Relaxed structures from a DFT study of the aqueous equilibrium [Co(H2O)6]²⁺ + C7H3NO4²⁻ ⇌ [Co(C7H3NO4)(H2O)3] + 3 H2O; ligand, in any protonation state: dipicolinate

They can include metastable forms and fragments. Learned potentials proposed many of the starting structures.

A dissolved species (7 C, 1 Co, 9 H, 1 N and 7 O atoms, quartet), relaxed in B3LYP-D4 in a continuum of water:
25
pbc="F F F"
Co -0.762 0.961 -0.724
N 0.343 -0.392 0.336
C -0.052 -0.713 1.567
C -1.267 0.076 2.033
O -1.693 0.947 1.197
O -1.751 -0.149 3.155
C 0.646 -1.671 2.305
C 1.766 -2.269 1.717
C 2.168 -1.898 0.429
C 1.415 -0.932 -0.242
C 1.7 -0.367 -1.626
O 0.904 0.564 -1.999
O 2.657 -0.81 -2.284
H 0.323 -1.934 3.313
H 2.334 -3.022 2.269
H 3.045 -2.341 -0.044
O -1.937 2.222 -1.913
O 0.291 2.766 -0.09
O -2.021 -0.635 -1.463
H -2.87 1.982 -2.037
H -1.932 3.166 -1.687
H -0.288 3.482 0.218
H 0.832 3.163 -0.791
H -1.734 -1.527 -1.209
H -2.12 -0.667 -2.429

A dissolved species (7 C, 1 Co, 11 H, 1 N and 8 O atoms, quartet), relaxed in B3LYP-D4 in a continuum of water:
28
pbc="F F F"
Co -0.494 1.187 0.54
N 0.236 -0.546 -0.576
C 0.21 -1.856 -0.278
C -0.658 -2.349 0.876
O -0.235 -3.317 1.538
O -1.764 -1.751 1.068
C 0.933 -2.792 -1.027
C 1.668 -2.364 -2.13
C 1.663 -1.008 -2.453
C 0.937 -0.13 -1.648
C 0.874 1.353 -1.973
O 0.197 2.073 -1.161
O 1.453 1.779 -2.985
H 0.898 -3.845 -0.745
H 2.23 -3.079 -2.735
H 2.207 -0.622 -3.315
O 1.456 1.437 1.423
O -1.012 0.421 2.485
O -1.237 3.083 1.19
O -2.422 0.522 -0.137
H 2.122 1.805 0.82
H 1.489 1.99 2.22
H -1.633 0.962 2.998
H -1.469 -0.43 2.306
H -1.504 3.159 2.121
H -0.64 3.832 1.031
H -3.166 0.904 0.356
H -2.338 -0.417 0.191

A dissolved species (7 C, 1 Co, 7 H, 1 N and 6 O atoms, quartet), relaxed in B3LYP-D4 in a continuum of water:
22
pbc="F F F"
Co 0.111 0.255 1.567
N 0.056 -0.154 -0.394
C 0.847 -1.143 -0.817
C 1.664 -1.793 0.295
O 1.482 -1.301 1.469
O 2.433 -2.724 0.021
C 0.872 -1.493 -2.166
C 0.049 -0.78 -3.047
C -0.77 0.251 -2.573
C -0.738 0.542 -1.208
C -1.545 1.618 -0.491
O -2.323 2.331 -1.15
O -1.342 1.688 0.767
H 1.518 -2.299 -2.516
H 0.046 -1.031 -4.11
H -1.416 0.818 -3.243
O 1.131 1.86 2.33
O -1.355 -0.381 2.851
H 1.774 1.706 3.042
H -2.015 0.27 3.144
H -1.095 -0.884 3.641
H 0.616 2.643 2.588

A dissolved species (7 C, 1 Co, 9 H, 1 N and 7 O atoms, quartet), relaxed in B3LYP-D4 in a continuum of water:
25
pbc="F F F"
Co 1.152 0.621 0.549
N -0.446 -0.325 -0.3
C -0.279 -0.93 -1.475
C 1.157 -0.885 -1.976
O 1.438 -1.389 -3.077
O 1.985 -0.322 -1.179
C -1.358 -1.547 -2.111
C -2.605 -1.515 -1.475
C -2.745 -0.889 -0.232
C -1.616 -0.296 0.337
C -1.547 0.398 1.689
O -2.58 0.522 2.369
O -0.378 0.797 2.027
H -1.223 -2.043 -3.073
H -3.469 -1.989 -1.947
H -3.703 -0.864 0.289
O 0.634 2.428 -0.515
O 2.777 1.705 1.311
O 1.921 -1.064 1.706
H 0.786 3.258 -0.034
H -0.286 2.477 -0.823
H 2.663 2.659 1.451
H 3.186 1.364 2.123
H 2.888 -1.139 1.728
H 1.648 -1.033 2.637

A dissolved species with 12 outer waters (7 C, 1 Co, 33 H, 1 N and 19 O atoms, quartet), relaxed in B3LYP-D4 in a continuum of water:
61
pbc="F F F"
Co -0.228 -0.175 -0.189
N 0.817 -1.714 0.66
C 0.369 -2.232 1.802
C -0.875 -1.542 2.33
O -1.219 -0.497 1.676
O -1.465 -1.999 3.326
C 1.035 -3.296 2.411
C 2.191 -3.788 1.796
C 2.652 -3.214 0.606
C 1.92 -2.158 0.06
C 2.273 -1.397 -1.203
O 1.458 -0.459 -1.521
O 3.296 -1.703 -1.839
H 0.661 -3.72 3.344
H 2.739 -4.617 2.249
H 3.556 -3.573 0.114
O -1.38 1.314 -1.055
O 0.917 1.417 0.78
O -1.505 -1.593 -1.251
H -2.319 1.021 -1.113
H -1.36 2.117 -0.471
H 0.272 2.134 0.982
H 1.505 1.807 0.088
H -2.416 -1.221 -1.241
H -1.197 -1.562 -2.192
O -3.663 0.627 1.745
H -2.734 0.28 1.748
H -4.064 0.12 2.485
O 2.296 0.264 2.899
H 2.775 0.979 3.343
H 1.812 0.706 2.166
O 0.528 4.554 -1.266
H 0.107 4.754 -2.116
H 1.054 3.737 -1.43
O -0.194 -1.323 -3.625
H -0.521 -0.621 -4.208
H 0.515 -0.904 -3.093
O -1.009 3.329 0.694
H -1.896 3.559 1.058
H -0.682 4.023 0.083
O -3.495 3.378 1.82
H -4.222 3.721 1.278
H -3.613 2.395 1.816
O -1.299 -4.188 -0.258
H -1.392 -3.276 -0.614
H -1.898 -4.723 -0.799
O 4.773 2.302 -2.234
H 4.669 1.5 -2.807
H 5.024 3.015 -2.84
O -3.773 -0.03 -0.9
H -4.62 0.093 -1.352
H -3.931 0.158 0.059
O 4.324 0.021 -3.684
H 3.657 0.192 -4.366
H 3.887 -0.605 -3.052
O 2.129 2.259 -1.509
H 1.931 1.339 -1.782
H 3.087 2.381 -1.723
O -4.061 -1.16 3.856
H -4.078 -0.77 4.743
H -3.121 -1.433 3.716

A dissolved species with 12 outer waters (7 C, 1 Co, 35 H, 1 N and 20 O atoms, quartet), relaxed in B3LYP-D4 in a continuum of water:
64
pbc="F F F"
Co 0.313 0.676 0.036
N 1.325 -0.999 -0.982
C 1.341 -2.308 -0.691
C 0.385 -2.84 0.364
O 0.838 -3.677 1.173
O -0.81 -2.405 0.337
C 2.206 -3.2 -1.339
C 3.051 -2.72 -2.336
C 3.023 -1.36 -2.644
C 2.151 -0.532 -1.938
C 2.078 0.952 -2.23
O 1.206 1.607 -1.572
O 2.852 1.456 -3.066
H 2.194 -4.254 -1.064
H 3.723 -3.397 -2.867
H 3.664 -0.934 -3.415
O 2.112 1.004 1.114
O -0.728 -0.084 1.796
O -0.509 2.541 0.638
O -1.375 -0.135 -1.055
H 2.422 1.937 0.991
H 2.213 0.781 2.073
H -1.577 0.415 1.87
H -0.973 -0.992 1.524
H -1.411 2.463 1.019
H -0.542 3.19 -0.101
H -2.27 0.247 -0.889
H -1.365 -1.062 -0.715
O 3.366 3.971 -2.035
H 3.2 3.114 -2.497
H 4.294 4.183 -2.217
O 2.886 3.575 0.652
H 3.058 3.716 -0.313
H 2.116 4.13 0.848
O -0.315 -3.602 3.69
H -1.25 -3.52 3.408
H 0.149 -3.691 2.824
O -1.061 0.44 -3.729
H -1.119 0.099 -2.806
H -1.566 -0.191 -4.263
O 0.164 -0.937 4.309
H 0.057 -1.909 4.166
H -0.215 -0.548 3.491
O -3.789 -5.737 1.423
H -3.412 -4.852 1.639
H -4.232 -5.614 0.57
O -3.681 1.314 -0.887
H -4.519 0.962 -1.222
H -3.316 1.903 -1.604
O -2.664 -3.309 2.124
H -2.009 -2.998 1.446
H -3.287 -2.575 2.234
O -2.465 2.712 -2.856
H -2.015 1.949 -3.287
H -1.723 3.237 -2.481
O -2.862 1.617 1.672
H -3.336 1.535 0.809
H -3.499 1.958 2.317
O -0.198 3.892 -1.723
H 0.48 3.183 -1.844
H 0.253 4.735 -1.88
O 2.549 0.21 3.683
H 1.728 -0.251 3.998
H 2.692 0.931 4.315
